Relaxed structures from a DFT study of an adlayer of atomic B on Rh(100)

They can include metastable forms and reference structures, such as a clean host or a free molecule. Learned potentials proposed many of the starting structures, and made any amorphous part.

A slab (B9Rh80), relaxed in rev-vdW-DF2 with the first 48 atoms held:
89
Lattice="10.7803 0 0 0 10.7803 0 0 0 22.5" pbc="T T F"
Rh 0 0 6
Rh 2.695 0 6
Rh 5.39 0 6
Rh 8.085 0 6
Rh 0 2.695 6
Rh 2.695 2.695 6
Rh 5.39 2.695 6
Rh 8.085 2.695 6
Rh 0 5.39 6
Rh 2.695 5.39 6
Rh 5.39 5.39 6
Rh 8.085 5.39 6
Rh 0 8.085 6
Rh 2.695 8.085 6
Rh 5.39 8.085 6
Rh 8.085 8.085 6
Rh 1.347 1.347 7.906
Rh 4.043 1.347 7.906
Rh 6.738 1.347 7.906
Rh 9.433 1.347 7.906
Rh 1.347 4.043 7.906
Rh 4.043 4.043 7.906
Rh 6.738 4.043 7.906
Rh 9.433 4.043 7.906
Rh 1.347 6.738 7.906
Rh 4.043 6.738 7.906
Rh 6.738 6.738 7.906
Rh 9.433 6.738 7.906
Rh 1.347 9.433 7.906
Rh 4.043 9.433 7.906
Rh 6.738 9.433 7.906
Rh 9.433 9.433 7.906
Rh 0 0 9.811
Rh 2.695 0 9.811
Rh 5.39 0 9.811
Rh 8.085 0 9.811
Rh 0 2.695 9.811
Rh 2.695 2.695 9.811
Rh 5.39 2.695 9.811
Rh 8.085 2.695 9.811
Rh 0 5.39 9.811
Rh 2.695 5.39 9.811
Rh 5.39 5.39 9.811
Rh 8.085 5.39 9.811
Rh 0 8.085 9.811
Rh 2.695 8.085 9.811
Rh 5.39 8.085 9.811
Rh 8.085 8.085 9.811
Rh 1.344 1.348 11.687
Rh 4.04 1.348 11.676
Rh 6.741 1.347 11.697
Rh 9.431 1.347 11.708
Rh 1.349 4.047 11.704
Rh 6.739 4.046 11.715
Rh 9.432 4.038 11.692
Rh 4.037 4.054 11.708
Rh 1.348 6.738 11.68
Rh 4.042 6.738 11.71
Rh 6.736 6.738 11.688
Rh 9.445 6.737 11.698
Rh 1.349 9.429 11.705
Rh 4.037 9.422 11.707
Rh 6.739 9.429 11.716
Rh 9.432 9.437 11.692
Rh 10.767 0.029 13.647
Rh 10.765 2.666 13.647
Rh 2.683 5.442 13.609
Rh 2.682 8.032 13.611
Rh 8.099 0.008 13.652
Rh 8.097 2.685 13.652
Rh 0.101 5.317 13.723
Rh 5.385 5.414 13.658
Rh 5.384 8.064 13.659
Rh 0.101 8.159 13.723
B 4.033 1.348 13.847
Rh 2.617 2.76 13.775
Rh 5.444 2.762 13.771
Rh 8.042 5.349 13.761
Rh 8.042 8.124 13.761
Rh 2.619 10.714 13.774
Rh 5.446 10.716 13.77
B 9.51 6.737 13.928
B 9.46 3.998 14.432
B 4.007 4.15 14.427
B 4.007 9.325 14.427
B 9.461 9.478 14.432
B 1.268 1.348 14.51
B 6.812 1.347 14.477
B 6.674 6.739 14.502

A slab (B9Rh80), relaxed in rev-vdW-DF2 with the first 48 atoms held:
89
Lattice="10.7803 0 0 0 10.7803 0 0 0 22.5" pbc="T T F"
Rh 0 0 6
Rh 2.695 0 6
Rh 5.39 0 6
Rh 8.085 0 6
Rh 0 2.695 6
Rh 2.695 2.695 6
Rh 5.39 2.695 6
Rh 8.085 2.695 6
Rh 0 5.39 6
Rh 2.695 5.39 6
Rh 5.39 5.39 6
Rh 8.085 5.39 6
Rh 0 8.085 6
Rh 2.695 8.085 6
Rh 5.39 8.085 6
Rh 8.085 8.085 6
Rh 1.347 1.347 7.906
Rh 4.043 1.347 7.906
Rh 6.738 1.347 7.906
Rh 9.433 1.347 7.906
Rh 1.347 4.043 7.906
Rh 4.043 4.043 7.906
Rh 6.738 4.043 7.906
Rh 9.433 4.043 7.906
Rh 1.347 6.738 7.906
Rh 4.043 6.738 7.906
Rh 6.738 6.738 7.906
Rh 9.433 6.738 7.906
Rh 1.347 9.433 7.906
Rh 4.043 9.433 7.906
Rh 6.738 9.433 7.906
Rh 9.433 9.433 7.906
Rh 0 0 9.811
Rh 2.695 0 9.811
Rh 5.39 0 9.811
Rh 8.085 0 9.811
Rh 0 2.695 9.811
Rh 2.695 2.695 9.811
Rh 5.39 2.695 9.811
Rh 8.085 2.695 9.811
Rh 0 5.39 9.811
Rh 2.695 5.39 9.811
Rh 5.39 5.39 9.811
Rh 8.085 5.39 9.811
Rh 0 8.085 9.811
Rh 2.695 8.085 9.811
Rh 5.39 8.085 9.811
Rh 8.085 8.085 9.811
Rh 1.347 1.348 11.692
Rh 4.041 1.343 11.698
Rh 6.738 1.341 11.715
Rh 9.434 1.343 11.698
Rh 1.348 4.043 11.704
Rh 4.035 4.043 11.686
Rh 6.738 4.043 11.669
Rh 9.44 4.043 11.686
Rh 1.347 6.737 11.692
Rh 4.041 6.743 11.698
Rh 6.738 6.745 11.715
Rh 9.434 6.743 11.698
Rh 1.347 9.433 11.717
Rh 4.044 9.433 11.685
Rh 6.738 9.433 11.713
Rh 9.432 9.433 11.685
Rh 0.013 2.715 13.643
Rh 2.682 2.715 13.643
Rh 0.013 5.37 13.643
Rh 2.682 5.37 13.643
Rh 2.761 0.042 13.705
Rh 10.714 0.042 13.705
Rh 2.761 8.043 13.705
Rh 10.714 8.043 13.705
Rh 5.329 8.093 13.697
Rh 8.146 8.093 13.697
Rh 5.329 10.773 13.697
Rh 8.146 10.773 13.697
Rh 5.312 2.649 13.765
Rh 8.164 2.649 13.765
B 6.738 4.043 13.833
Rh 5.312 5.437 13.765
Rh 8.164 5.437 13.765
B 1.348 9.433 14.058
B 6.738 9.433 14.284
B 6.738 1.282 14.368
B 1.347 1.363 14.373
B 1.347 6.723 14.373
B 6.738 6.804 14.368
B 3.947 4.043 14.516
B 9.528 4.043 14.516

A slab (B9Rh80), relaxed in rev-vdW-DF2 with the first 48 atoms held:
89
Lattice="10.7803 0 0 0 10.7803 0 0 0 22.5" pbc="T T F"
Rh 0 0 6
Rh 2.695 0 6
Rh 5.39 0 6
Rh 8.085 0 6
Rh 0 2.695 6
Rh 2.695 2.695 6
Rh 5.39 2.695 6
Rh 8.085 2.695 6
Rh 0 5.39 6
Rh 2.695 5.39 6
Rh 5.39 5.39 6
Rh 8.085 5.39 6
Rh 0 8.085 6
Rh 2.695 8.085 6
Rh 5.39 8.085 6
Rh 8.085 8.085 6
Rh 1.347 1.347 7.906
Rh 4.043 1.347 7.906
Rh 6.738 1.347 7.906
Rh 9.433 1.347 7.906
Rh 1.347 4.043 7.906
Rh 4.043 4.043 7.906
Rh 6.738 4.043 7.906
Rh 9.433 4.043 7.906
Rh 1.347 6.738 7.906
Rh 4.043 6.738 7.906
Rh 6.738 6.738 7.906
Rh 9.433 6.738 7.906
Rh 1.347 9.433 7.906
Rh 4.043 9.433 7.906
Rh 6.738 9.433 7.906
Rh 9.433 9.433 7.906
Rh 0 0 9.811
Rh 2.695 0 9.811
Rh 5.39 0 9.811
Rh 8.085 0 9.811
Rh 0 2.695 9.811
Rh 2.695 2.695 9.811
Rh 5.39 2.695 9.811
Rh 8.085 2.695 9.811
Rh 0 5.39 9.811
Rh 2.695 5.39 9.811
Rh 5.39 5.39 9.811
Rh 8.085 5.39 9.811
Rh 0 8.085 9.811
Rh 2.695 8.085 9.811
Rh 5.39 8.085 9.811
Rh 8.085 8.085 9.811
Rh 9.434 4.042 11.649
Rh 4.042 1.349 11.713
Rh 9.433 1.345 11.692
Rh 1.343 1.352 11.704
Rh 6.741 1.352 11.704
Rh 1.351 4.043 11.693
Rh 4.042 4.043 11.683
Rh 6.735 4.043 11.692
Rh 1.343 6.734 11.704
Rh 4.042 6.737 11.712
Rh 6.741 6.734 11.705
Rh 9.432 6.74 11.691
Rh 1.347 9.433 11.713
Rh 4.043 9.433 11.704
Rh 6.738 9.433 11.713
Rh 9.433 9.433 11.681
Rh 8.118 2.729 13.63
Rh 10.748 2.728 13.63
Rh 8.12 5.355 13.631
Rh 10.747 5.357 13.63
Rh 8.151 0.013 13.7
Rh 10.717 0.013 13.699
Rh 2.683 2.76 13.7
Rh 5.404 2.759 13.7
Rh 2.681 5.326 13.703
Rh 5.403 5.325 13.7
Rh 2.709 8.096 13.742
Rh 5.378 8.098 13.742
Rh 8.15 8.071 13.699
Rh 10.715 8.073 13.698
Rh 2.708 10.767 13.744
Rh 5.379 10.767 13.742
B 1.304 1.392 14.279
B 6.785 1.392 14.277
B 1.301 6.693 14.277
B 6.784 6.691 14.275
B 4.043 1.431 14.373
B 4.044 6.654 14.373
B 1.264 9.431 14.372
B 6.822 9.432 14.372
B 9.433 4.042 14.514

A slab (B12Rh80), relaxed in rev-vdW-DF2 with the first 48 atoms held:
92
Lattice="10.7803 0 0 0 10.7803 0 0 0 22.5" pbc="T T F"
Rh 0 0 6
Rh 2.695 0 6
Rh 5.39 0 6
Rh 8.085 0 6
Rh 0 2.695 6
Rh 2.695 2.695 6
Rh 5.39 2.695 6
Rh 8.085 2.695 6
Rh 0 5.39 6
Rh 2.695 5.39 6
Rh 5.39 5.39 6
Rh 8.085 5.39 6
Rh 0 8.085 6
Rh 2.695 8.085 6
Rh 5.39 8.085 6
Rh 8.085 8.085 6
Rh 1.347 1.347 7.906
Rh 4.043 1.347 7.906
Rh 6.738 1.347 7.906
Rh 9.433 1.347 7.906
Rh 1.347 4.043 7.906
Rh 4.043 4.043 7.906
Rh 6.738 4.043 7.906
Rh 9.433 4.043 7.906
Rh 1.347 6.738 7.906
Rh 4.043 6.738 7.906
Rh 6.738 6.738 7.906
Rh 9.433 6.738 7.906
Rh 1.347 9.433 7.906
Rh 4.043 9.433 7.906
Rh 6.738 9.433 7.906
Rh 9.433 9.433 7.906
Rh 0 0 9.811
Rh 2.695 0 9.811
Rh 5.39 0 9.811
Rh 8.085 0 9.811
Rh 0 2.695 9.811
Rh 2.695 2.695 9.811
Rh 5.39 2.695 9.811
Rh 8.085 2.695 9.811
Rh 0 5.39 9.811
Rh 2.695 5.39 9.811
Rh 5.39 5.39 9.811
Rh 8.085 5.39 9.811
Rh 0 8.085 9.811
Rh 2.695 8.085 9.811
Rh 5.39 8.085 9.811
Rh 8.085 8.085 9.811
Rh 4.05 4.024 11.62
Rh 9.416 4.058 11.628
Rh 4.039 1.345 11.713
Rh 9.416 1.345 11.695
Rh 1.345 1.389 11.749
Rh 1.349 4.058 11.722
Rh 6.742 4.053 11.74
Rh 6.758 6.716 11.677
Rh 9.425 6.751 11.7
Rh 6.755 9.412 11.722
Rh 1.292 9.511 11.734
Rh 6.734 1.363 11.771
Rh 4.139 6.617 11.82
Rh 1.259 6.657 11.801
Rh 9.422 9.418 11.751
Rh 4.136 9.491 11.785
B 2.716 8.046 11.922
B 4.144 4.236 13.616
B 9.222 4.209 13.625
Rh 2.677 0.072 13.707
Rh 10.763 0.06 13.679
Rh 2.663 2.743 13.746
Rh 10.749 2.729 13.729
B 6.751 6.329 13.659
Rh 10.763 8.151 13.727
Rh 5.393 10.749 13.709
Rh 8.095 10.73 13.68
Rh 5.418 2.681 13.837
Rh 10.736 5.508 13.833
Rh 5.392 7.979 13.839
Rh 8.116 7.97 13.789
Rh 8 2.647 13.877
Rh 2.659 5.53 13.935
Rh 2.701 8.195 13.96
B 6.754 9.399 14.424
B 4.042 1.322 14.485
B 9.412 1.311 14.505
B 1.306 4.089 14.491
B 1.282 9.532 14.529
Rh 5.352 5.345 14.75
Rh 8.113 5.357 14.805
B 9.565 6.916 14.791
B 3.946 6.892 14.854
B 6.715 3.748 15.02

A slab (B12Rh80), relaxed in rev-vdW-DF2 with the first 48 atoms held:
92
Lattice="10.7803 0 0 0 10.7803 0 0 0 22.5" pbc="T T F"
Rh 0 0 6
Rh 2.695 0 6
Rh 5.39 0 6
Rh 8.085 0 6
Rh 0 2.695 6
Rh 2.695 2.695 6
Rh 5.39 2.695 6
Rh 8.085 2.695 6
Rh 0 5.39 6
Rh 2.695 5.39 6
Rh 5.39 5.39 6
Rh 8.085 5.39 6
Rh 0 8.085 6
Rh 2.695 8.085 6
Rh 5.39 8.085 6
Rh 8.085 8.085 6
Rh 1.347 1.347 7.906
Rh 4.043 1.347 7.906
Rh 6.738 1.347 7.906
Rh 9.433 1.347 7.906
Rh 1.347 4.043 7.906
Rh 4.043 4.043 7.906
Rh 6.738 4.043 7.906
Rh 9.433 4.043 7.906
Rh 1.347 6.738 7.906
Rh 4.043 6.738 7.906
Rh 6.738 6.738 7.906
Rh 9.433 6.738 7.906
Rh 1.347 9.433 7.906
Rh 4.043 9.433 7.906
Rh 6.738 9.433 7.906
Rh 9.433 9.433 7.906
Rh 0 0 9.811
Rh 2.695 0 9.811
Rh 5.39 0 9.811
Rh 8.085 0 9.811
Rh 0 2.695 9.811
Rh 2.695 2.695 9.811
Rh 5.39 2.695 9.811
Rh 8.085 2.695 9.811
Rh 0 5.39 9.811
Rh 2.695 5.39 9.811
Rh 5.39 5.39 9.811
Rh 8.085 5.39 9.811
Rh 0 8.085 9.811
Rh 2.695 8.085 9.811
Rh 5.39 8.085 9.811
Rh 8.085 8.085 9.811
Rh 9.431 1.335 11.724
Rh 1.327 1.378 11.747
Rh 4.023 1.37 11.723
Rh 6.752 1.351 11.727
Rh 1.353 4.028 11.735
Rh 4.021 4.031 11.746
Rh 6.742 4.032 11.712
Rh 9.427 4.048 11.728
Rh 6.759 6.736 11.672
Rh 9.44 6.732 11.705
Rh 6.747 9.429 11.723
Rh 9.426 9.428 11.723
Rh 1.271 6.637 11.765
Rh 4.117 6.662 11.765
Rh 1.273 9.509 11.766
Rh 4.119 9.532 11.784
B 2.698 8.087 11.927
B 10.704 2.725 12.728
Rh 0.013 5.328 13.741
Rh 2.683 5.418 13.744
Rh 0.018 8.018 13.722
Rh 8.123 10.734 13.725
Rh 2.662 0.029 13.821
Rh 5.35 0.003 13.808
Rh 5.367 2.712 13.758
Rh 8.276 2.706 13.792
Rh 5.342 5.318 13.818
Rh 8.168 5.343 13.783
B 6.739 6.735 13.814
Rh 8.171 8.114 13.811
Rh 10.65 10.715 13.807
B 1.145 1.473 13.885
Rh 2.699 2.789 13.869
Rh 5.338 8.139 13.85
Rh 2.686 8.115 13.956
B 6.83 1.389 14.144
B 6.817 3.97 14.456
B 1.251 9.432 14.538
B 6.766 9.451 14.522
B 4.007 1.373 14.56
B 4 6.693 14.6
B 9.527 6.706 14.557
B 1.392 4.196 14.739
Rh 10.71 2.781 14.754

A slab (B12Rh80), relaxed in rev-vdW-DF2 with the first 48 atoms held:
92
Lattice="10.7803 0 0 0 10.7803 0 0 0 22.5" pbc="T T F"
Rh 0 0 6
Rh 2.695 0 6
Rh 5.39 0 6
Rh 8.085 0 6
Rh 0 2.695 6
Rh 2.695 2.695 6
Rh 5.39 2.695 6
Rh 8.085 2.695 6
Rh 0 5.39 6
Rh 2.695 5.39 6
Rh 5.39 5.39 6
Rh 8.085 5.39 6
Rh 0 8.085 6
Rh 2.695 8.085 6
Rh 5.39 8.085 6
Rh 8.085 8.085 6
Rh 1.347 1.347 7.906
Rh 4.043 1.347 7.906
Rh 6.738 1.347 7.906
Rh 9.433 1.347 7.906
Rh 1.347 4.043 7.906
Rh 4.043 4.043 7.906
Rh 6.738 4.043 7.906
Rh 9.433 4.043 7.906
Rh 1.347 6.738 7.906
Rh 4.043 6.738 7.906
Rh 6.738 6.738 7.906
Rh 9.433 6.738 7.906
Rh 1.347 9.433 7.906
Rh 4.043 9.433 7.906
Rh 6.738 9.433 7.906
Rh 9.433 9.433 7.906
Rh 0 0 9.811
Rh 2.695 0 9.811
Rh 5.39 0 9.811
Rh 8.085 0 9.811
Rh 0 2.695 9.811
Rh 2.695 2.695 9.811
Rh 5.39 2.695 9.811
Rh 8.085 2.695 9.811
Rh 0 5.39 9.811
Rh 2.695 5.39 9.811
Rh 5.39 5.39 9.811
Rh 8.085 5.39 9.811
Rh 0 8.085 9.811
Rh 2.695 8.085 9.811
Rh 5.39 8.085 9.811
Rh 8.085 8.085 9.811
Rh 4.056 4.052 11.628
Rh 9.419 4.064 11.626
Rh 4.034 1.327 11.712
Rh 9.414 1.348 11.686
Rh 1.346 1.371 11.735
Rh 1.355 4.08 11.72
Rh 6.737 4.054 11.742
Rh 4.056 6.714 11.709
Rh 6.736 6.71 11.671
Rh 9.445 6.755 11.695
Rh 1.354 9.447 11.709
Rh 6.738 9.406 11.714
Rh 9.439 9.418 11.743
Rh 6.727 1.355 11.766
Rh 1.33 6.735 11.774
Rh 4.062 9.418 11.778
B 2.706 8.044 12.62
Rh 10.754 0.063 13.64
B 4.176 4.218 13.629
B 9.273 4.209 13.631
B 6.755 6.321 13.65
Rh 2.661 0.005 13.715
Rh 2.692 2.721 13.728
Rh 10.778 2.733 13.714
Rh 5.368 10.718 13.676
Rh 8.081 10.726 13.662
Rh 5.436 2.65 13.847
Rh -0.001 5.529 13.795
Rh 5.322 7.929 13.826
Rh 8.124 7.963 13.774
Rh 0.05 8.173 13.752
Rh 8.026 2.653 13.853
Rh 2.743 5.616 13.881
B 6.72 9.36 14.342
B 1.374 4.143 14.366
B 4.033 1.286 14.462
B 9.421 1.304 14.474
Rh 2.685 8.242 14.585
B 1.182 9.641 14.682
Rh 5.394 5.309 14.765
Rh 8.151 5.363 14.781
B 9.593 6.926 14.766
B 6.757 3.721 15.02
B 4.037 6.817 15.04

A slab (B12Rh80), relaxed in rev-vdW-DF2 with the first 48 atoms held:
92
Lattice="10.7803 0 0 0 10.7803 0 0 0 22.5" pbc="T T F"
Rh 0 0 6
Rh 2.695 0 6
Rh 5.39 0 6
Rh 8.085 0 6
Rh 0 2.695 6
Rh 2.695 2.695 6
Rh 5.39 2.695 6
Rh 8.085 2.695 6
Rh 0 5.39 6
Rh 2.695 5.39 6
Rh 5.39 5.39 6
Rh 8.085 5.39 6
Rh 0 8.085 6
Rh 2.695 8.085 6
Rh 5.39 8.085 6
Rh 8.085 8.085 6
Rh 1.347 1.347 7.906
Rh 4.043 1.347 7.906
Rh 6.738 1.347 7.906
Rh 9.433 1.347 7.906
Rh 1.347 4.043 7.906
Rh 4.043 4.043 7.906
Rh 6.738 4.043 7.906
Rh 9.433 4.043 7.906
Rh 1.347 6.738 7.906
Rh 4.043 6.738 7.906
Rh 6.738 6.738 7.906
Rh 9.433 6.738 7.906
Rh 1.347 9.433 7.906
Rh 4.043 9.433 7.906
Rh 6.738 9.433 7.906
Rh 9.433 9.433 7.906
Rh 0 0 9.811
Rh 2.695 0 9.811
Rh 5.39 0 9.811
Rh 8.085 0 9.811
Rh 0 2.695 9.811
Rh 2.695 2.695 9.811
Rh 5.39 2.695 9.811
Rh 8.085 2.695 9.811
Rh 0 5.39 9.811
Rh 2.695 5.39 9.811
Rh 5.39 5.39 9.811
Rh 8.085 5.39 9.811
Rh 0 8.085 9.811
Rh 2.695 8.085 9.811
Rh 5.39 8.085 9.811
Rh 8.085 8.085 9.811
Rh 4.035 1.339 11.706
Rh 1.343 1.375 11.74
Rh 6.745 1.35 11.748
Rh 9.421 1.35 11.705
Rh 1.347 4.044 11.732
Rh 4.047 4.024 11.678
Rh 6.744 4.034 11.748
Rh 9.418 4.061 11.71
Rh 9.428 6.758 11.747
Rh 6.764 9.419 11.707
Rh 9.429 9.423 11.747
Rh 1.283 9.512 11.73
Rh 1.25 6.652 11.795
Rh 4.129 6.655 11.778
Rh 6.736 6.759 11.764
Rh 4.133 9.497 11.771
B 2.69 8.063 11.945
B 8.042 5.432 12.685
Rh 2.695 0.013 13.708
Rh 0.002 0.053 13.69
Rh 5.43 8.08 13.733
Rh 0.003 8.168 13.738
Rh 5.407 10.749 13.702
Rh 8.107 10.731 13.69
Rh 5.416 2.607 13.787
Rh 2.632 2.653 13.805
Rh 10.764 2.712 13.759
B 4.061 4.068 13.807
B 9.306 4.176 13.79
Rh 8.108 8.01 13.766
Rh 8.006 2.642 13.881
Rh 5.551 5.418 13.875
Rh 0.008 5.526 13.917
Rh 2.669 5.469 13.865
Rh 2.724 8.132 13.971
B 4.044 1.258 14.529
B 9.416 1.291 14.515
B 1.318 4.061 14.544
B 6.776 9.417 14.487
B 1.31 9.514 14.549
B 4.13 6.779 14.586
Rh 8.087 5.437 14.736
B 6.63 3.902 14.797
B 9.546 6.988 14.786

A slab (B16Rh80), relaxed in rev-vdW-DF2 with the first 48 atoms held:
96
Lattice="10.7803 0 0 0 10.7803 0 0 0 22.5" pbc="T T F"
Rh 0 0 6
Rh 2.695 0 6
Rh 5.39 0 6
Rh 8.085 0 6
Rh 0 2.695 6
Rh 2.695 2.695 6
Rh 5.39 2.695 6
Rh 8.085 2.695 6
Rh 0 5.39 6
Rh 2.695 5.39 6
Rh 5.39 5.39 6
Rh 8.085 5.39 6
Rh 0 8.085 6
Rh 2.695 8.085 6
Rh 5.39 8.085 6
Rh 8.085 8.085 6
Rh 1.347 1.347 7.906
Rh 4.043 1.347 7.906
Rh 6.738 1.347 7.906
Rh 9.433 1.347 7.906
Rh 1.347 4.043 7.906
Rh 4.043 4.043 7.906
Rh 6.738 4.043 7.906
Rh 9.433 4.043 7.906
Rh 1.347 6.738 7.906
Rh 4.043 6.738 7.906
Rh 6.738 6.738 7.906
Rh 9.433 6.738 7.906
Rh 1.347 9.433 7.906
Rh 4.043 9.433 7.906
Rh 6.738 9.433 7.906
Rh 9.433 9.433 7.906
Rh 0 0 9.811
Rh 2.695 0 9.811
Rh 5.39 0 9.811
Rh 8.085 0 9.811
Rh 0 2.695 9.811
Rh 2.695 2.695 9.811
Rh 5.39 2.695 9.811
Rh 8.085 2.695 9.811
Rh 0 5.39 9.811
Rh 2.695 5.39 9.811
Rh 5.39 5.39 9.811
Rh 8.085 5.39 9.811
Rh 0 8.085 9.811
Rh 2.695 8.085 9.811
Rh 5.39 8.085 9.811
Rh 8.085 8.085 9.811
Rh 4.059 1.347 11.725
Rh 1.323 1.357 11.717
Rh 6.713 1.355 11.68
Rh 9.454 1.356 11.722
Rh 1.373 4.039 11.73
Rh 4.01 4.03 11.719
Rh 6.759 4.04 11.715
Rh 9.41 4.047 11.706
Rh 6.735 6.738 11.674
Rh 9.449 6.744 11.714
Rh 6.752 9.429 11.684
Rh 9.405 9.439 11.726
Rh 1.273 6.684 11.776
Rh 4.147 6.668 11.785
Rh 1.312 9.489 11.793
Rh 4.157 9.495 11.814
B 2.732 8.107 12.263
B 2.634 1.348 13.331
B 8.058 1.406 13.301
B 5.359 4.045 13.326
B 10.766 4.072 13.313
B 8.066 6.74 13.303
B 2.654 6.629 13.4
B 10.691 9.474 13.386
Rh 6.641 8.124 14.027
Rh 6.637 10.762 14.001
Rh 1.302 2.703 14.249
Rh 3.998 2.686 14.23
Rh 6.697 2.698 14.239
Rh 9.399 2.729 14.232
Rh 6.707 5.406 14.208
Rh 9.401 5.407 14.227
Rh 3.967 8.113 14.196
Rh 3.96 10.765 14.171
Rh 1.267 0.024 14.302
Rh 9.336 0.034 14.273
Rh 1.301 5.379 14.329
Rh 4.017 5.369 14.304
Rh 1.269 8.096 14.266
Rh 9.346 8.106 14.265
B 5.343 1.28 14.901
B 5.369 6.799 14.916
B 7.918 9.45 14.896
B 10.709 1.39 15.049
B 8.044 4.068 15.006
B 10.707 6.748 15.05
B 2.639 9.448 15.035
B 2.659 4.006 15.066

A slab (B16Rh80), relaxed in rev-vdW-DF2 with the first 48 atoms held:
96
Lattice="10.7803 0 0 0 10.7803 0 0 0 22.5" pbc="T T F"
Rh 0 0 6
Rh 2.695 0 6
Rh 5.39 0 6
Rh 8.085 0 6
Rh 0 2.695 6
Rh 2.695 2.695 6
Rh 5.39 2.695 6
Rh 8.085 2.695 6
Rh 0 5.39 6
Rh 2.695 5.39 6
Rh 5.39 5.39 6
Rh 8.085 5.39 6
Rh 0 8.085 6
Rh 2.695 8.085 6
Rh 5.39 8.085 6
Rh 8.085 8.085 6
Rh 1.347 1.347 7.906
Rh 4.043 1.347 7.906
Rh 6.738 1.347 7.906
Rh 9.433 1.347 7.906
Rh 1.347 4.043 7.906
Rh 4.043 4.043 7.906
Rh 6.738 4.043 7.906
Rh 9.433 4.043 7.906
Rh 1.347 6.738 7.906
Rh 4.043 6.738 7.906
Rh 6.738 6.738 7.906
Rh 9.433 6.738 7.906
Rh 1.347 9.433 7.906
Rh 4.043 9.433 7.906
Rh 6.738 9.433 7.906
Rh 9.433 9.433 7.906
Rh 0 0 9.811
Rh 2.695 0 9.811
Rh 5.39 0 9.811
Rh 8.085 0 9.811
Rh 0 2.695 9.811
Rh 2.695 2.695 9.811
Rh 5.39 2.695 9.811
Rh 8.085 2.695 9.811
Rh 0 5.39 9.811
Rh 2.695 5.39 9.811
Rh 5.39 5.39 9.811
Rh 8.085 5.39 9.811
Rh 0 8.085 9.811
Rh 2.695 8.085 9.811
Rh 5.39 8.085 9.811
Rh 8.085 8.085 9.811
Rh 9.417 4.012 11.622
Rh 1.333 1.357 11.658
Rh 4.035 1.351 11.666
Rh 9.424 1.354 11.675
Rh 6.725 4.036 11.673
Rh 4.032 6.747 11.715
Rh 6.668 6.659 11.726
Rh 1.34 6.823 11.703
Rh 4.003 9.459 11.701
Rh 9.553 9.496 11.735
Rh 6.749 1.368 11.779
Rh 1.352 4.085 11.75
Rh 4.035 4.069 11.774
Rh 6.71 9.503 11.818
Rh 9.537 6.605 11.857
B 8.152 8.041 11.951
Rh 1.293 9.581 12.486
B 2.741 8.083 12.713
B 9.201 4.471 13.54
B 1.359 0.952 13.641
Rh 5.351 2.685 13.668
Rh 10.711 2.735 13.746
B 6.98 6.572 13.736
B 1.292 7.235 13.702
B 3.68 9.537 13.717
B 10.042 9.634 13.691
Rh 5.302 0.052 13.806
Rh 8.28 0.106 13.796
Rh 2.693 2.615 13.756
Rh 7.999 2.804 13.822
Rh 2.696 5.556 13.78
Rh 5.404 5.307 13.882
Rh 5.376 8.051 13.859
Rh 8.293 8.139 14.106
Rh 10.766 5.609 14.216
B 1.397 4.084 14.278
B 6.792 9.554 14.25
B 4.193 1.57 14.822
B 9.278 1.598 14.816
B 6.546 3.86 14.797
B 4.174 6.572 14.84
Rh 2.756 0.106 14.9
Rh 8.059 5.402 14.899
Rh 2.797 8.1 14.894
Rh 0.016 0.222 14.966
Rh 0.078 8.254 14.988
B 9.489 6.821 15.358
B 1.414 9.599 15.779

A slab (B16Rh80), relaxed in rev-vdW-DF2 with the first 48 atoms held:
96
Lattice="10.7803 0 0 0 10.7803 0 0 0 22.5" pbc="T T F"
Rh 0 0 6
Rh 2.695 0 6
Rh 5.39 0 6
Rh 8.085 0 6
Rh 0 2.695 6
Rh 2.695 2.695 6
Rh 5.39 2.695 6
Rh 8.085 2.695 6
Rh 0 5.39 6
Rh 2.695 5.39 6
Rh 5.39 5.39 6
Rh 8.085 5.39 6
Rh 0 8.085 6
Rh 2.695 8.085 6
Rh 5.39 8.085 6
Rh 8.085 8.085 6
Rh 1.347 1.347 7.906
Rh 4.043 1.347 7.906
Rh 6.738 1.347 7.906
Rh 9.433 1.347 7.906
Rh 1.347 4.043 7.906
Rh 4.043 4.043 7.906
Rh 6.738 4.043 7.906
Rh 9.433 4.043 7.906
Rh 1.347 6.738 7.906
Rh 4.043 6.738 7.906
Rh 6.738 6.738 7.906
Rh 9.433 6.738 7.906
Rh 1.347 9.433 7.906
Rh 4.043 9.433 7.906
Rh 6.738 9.433 7.906
Rh 9.433 9.433 7.906
Rh 0 0 9.811
Rh 2.695 0 9.811
Rh 5.39 0 9.811
Rh 8.085 0 9.811
Rh 0 2.695 9.811
Rh 2.695 2.695 9.811
Rh 5.39 2.695 9.811
Rh 8.085 2.695 9.811
Rh 0 5.39 9.811
Rh 2.695 5.39 9.811
Rh 5.39 5.39 9.811
Rh 8.085 5.39 9.811
Rh 0 8.085 9.811
Rh 2.695 8.085 9.811
Rh 5.39 8.085 9.811
Rh 8.085 8.085 9.811
Rh 9.432 1.353 11.718
Rh 6.736 4.019 11.744
Rh 9.388 4.051 11.715
Rh 9.419 6.724 11.748
Rh 6.746 9.421 11.739
Rh 9.456 9.44 11.714
Rh 1.338 9.456 11.746
Rh 4.036 9.457 11.745
Rh 1.385 1.346 11.786
Rh 4.045 1.339 11.751
Rh 6.766 1.334 11.757
Rh 4.13 3.947 11.801
Rh 1.262 3.953 11.819
Rh 6.726 6.735 11.783
Rh 1.25 6.825 11.835
Rh 4.101 6.808 11.841
B 2.66 5.389 11.934
B 0.032 0.073 12.719
B 2.644 8.138 12.729
B 8.001 5.424 12.752
B 5.507 2.547 12.879
Rh 5.385 0.111 13.806
Rh 8.093 0.1 13.835
B 9.284 4.179 13.775
Rh 8.218 8.018 13.838
B 9.62 9.541 13.78
Rh 2.601 2.504 13.9
Rh 10.646 2.613 13.858
B 4.192 3.745 13.909
Rh 0.07 5.458 13.937
Rh 5.515 7.976 13.892
B 4.04 9.398 13.878
Rh 2.495 10.696 13.873
Rh 7.842 2.74 13.98
Rh 2.825 5.335 14.02
Rh 5.622 5.26 13.992
Rh 0.266 8.138 14.044
B 6.772 9.473 14.374
B 1.333 3.942 14.475
Rh 10.733 0.093 14.784
Rh 8.155 5.454 14.811
B 4.347 6.54 14.845
B 9.661 6.917 14.849
Rh 2.862 8.01 14.756
B 9.192 1.528 14.863
Rh 5.317 2.493 14.931
B 1.436 9.469 15.129
B 6.688 3.946 15.179
